DFT-r2SCAN run on HfNb5 [#65] finished: interband imaginary permittivity ε″ at 0.5 eV = 136, interband imaginary permittivity ε″ at 0.75 eV = 69, interband imaginary permittivity ε″ at 1 eV = 39, interband imaginary permittivity ε″ at 1.25 eV = 23, interband imaginary permittivity ε″ at 1.5 eV = 18, interband imaginary permittivity ε″ at 2 eV = 13
DFT-r2SCAN run on C15 LuNi2 finished: interband imaginary permittivity ε″ at 3 eV = 14, interband imaginary permittivity ε″ at 5 eV = 5.9
DFT-r2SCAN run on Ba2Zn4AlSi3 [#115] finished: interband imaginary permittivity ε″ at 3 eV = 20, interband imaginary permittivity ε″ at 5 eV = 6.6
DFT-r2SCAN run on Ag3Au2In2 [#12] finished: interband imaginary permittivity ε″ at 3 eV = 5.2, interband imaginary permittivity ε″ at 5 eV = 3.5
DFT-r2SCAN run on Ag3ZnAl2 [#74] finished: interband imaginary permittivity ε″ at 0.5 eV = 66, interband imaginary permittivity ε″ at 0.75 eV = 38, interband imaginary permittivity ε″ at 1 eV = 51, interband imaginary permittivity ε″ at 1.25 eV = 38, interband imaginary permittivity ε″ at 1.5 eV = 27, interband imaginary permittivity ε″ at 2 eV = 17
DFT-r2SCAN run on La3Cu2Ag [P4/mmm] finished: interband imaginary permittivity ε″ at 3 eV = 8.1, interband imaginary permittivity ε″ at 5 eV = 6.7
DFT-r2SCAN run on Hf3Zr2Sn2 [#12] finished: interband imaginary permittivity ε″ at 0.5 eV = 64, interband imaginary permittivity ε″ at 0.75 eV = 48, interband imaginary permittivity ε″ at 1 eV = 37, interband imaginary permittivity ε″ at 1.25 eV = 27, interband imaginary permittivity ε″ at 1.5 eV = 25, interband imaginary permittivity ε″ at 2 eV = 20
DFT-r2SCAN run on Ti2AgAl [P4/mmm] finished: interband imaginary permittivity ε″ at 0.5 eV = 50, interband imaginary permittivity ε″ at 0.75 eV = 35, interband imaginary permittivity ε″ at 1 eV = 31, interband imaginary permittivity ε″ at 1.25 eV = 30, interband imaginary permittivity ε″ at 1.5 eV = 22, interband imaginary permittivity ε″ at 2 eV = 19
DFT-r2SCAN run on Sc5HfAu6 [#71] finished: interband imaginary permittivity ε″ at 3 eV = 8.3, interband imaginary permittivity ε″ at 5 eV = 7.8
r2SCAN+rVV10 run on Y2MgP [#166] finished: interband imaginary permittivity ε″ at 0.5 eV = 41, interband imaginary permittivity ε″ at 0.75 eV = 38, interband imaginary permittivity ε″ at 1 eV = 36, interband imaginary permittivity ε″ at 1.25 eV = 13, interband imaginary permittivity ε″ at 1.5 eV = 6.2, interband imaginary permittivity ε″ at 2 eV = 8.4
DFT-r2SCAN run on MgGa2Sn [#123] finished: interband imaginary permittivity ε″ at 3 eV = 8.8, interband imaginary permittivity ε″ at 5 eV = 1.9
DFT-r2SCAN run on Mn2TeSe2 [#71] finished: interband imaginary permittivity ε″ at 3 eV = 5.3, interband imaginary permittivity ε″ at 5 eV = 4.8